Calculated properties

| crystal | system | theory | remark | result |
|---|---|---|---|---|
| interstitial H near the interface of SiO2 on the polar faces of Al0.25Ga0.75N | 0.0 Å into the amorphous SiO2 from interface 2, the N face, (000-1), of Al0.25Ga0.75N against SiO2, bonded to 1 O at charge +1, bonded to 1 N at charge -1 | TASK | one site in one model; a metastable level in HSE06; the H stays a proton, with its electrons on the stack's own atoms; its depth differs with its charge; the same calculation in HSE06 missed its lab check | +1/0 CTL relative to the Al₀.₂₅Ga₀.₇₅N VBM 2.68 eV |
| N dangling bond plus added F (two Si back-bonds) near the Si₃N₄/Al₀.₂₅Ga₀.₇₅N polar-face interfaces | N-face (0001̄) Al₀.₂₅Ga₀.₇₅N/a-Si₃N₄ interface 2, 4.6 Å into the Si₃N₄ | HSE06 hybrid DFT | one site in one model; a lower structure may be missing; the passivant doesn't stay bonded at the defect; the defect moves or rebonds away from this site; a nearby site is lower; a lower state of another sort isn't counted; this method missed its lab check | 0/-1 CTL relative to the Al₀.₂₅Ga₀.₇₅N VBM 1.99 eV |